DFT results

* rhombohedral As$_{2}$TeSe$_{2}$ (R3m), valence-band holes: r²SCAN with spin–orbit coupling (remark: The undoped crystal's own electrons and holes change the coefficient by 10 μV/K or more up to 10¹⁸ per cm³ at 600 K and up to 10¹⁹ at 900 K, and the second set's often at heavier doping and lower temperature too. Those values, of which some even have their sign reversed, hang on the gap, and on giving electrons and holes the same relaxation time. r2SCAN usually makes a gap too narrow. HSE06 gives these bands a gap of 0.69 eV) Seebeck coefficient at 600 K (doping 1e+18 per cm³) 410 μV/K, Seebeck coefficient at 600 K (doping 1e+19 per cm³) 458 μV/K, Seebeck coefficient at 600 K (doping 1e+20 per cm³) 270 μV/K, Seebeck coefficient at 600 K (doping 1e+21 per cm³) 108 μV/K
* Cs3B6H12Se4Br (P63mc): r2SCAN calculated band gap 5.02 eV
* trigonal ZnMg$_{2}$P$_{2}$ (P3m1): HSE06 with spin–orbit coupling undoped conductivity over relaxation time (900 K) 0.00046 ×10¹⁸ per Ω m s
* cubic Rh$_{7}$Ho$_{4}$Ge$_{6}$ (Im$\bar{3}$m): r2SCAN root mean square Fermi speed 0.31 ×10⁶ m/s, coupling weighted logarithmic mean phonon energy 16 meV, coupling weighted root mean square phonon energy 18 meV, lambda times mean square phonon energy 120 meV², phonon energy below which half of lambda lies 17 meV, highest phonon energy 32 meV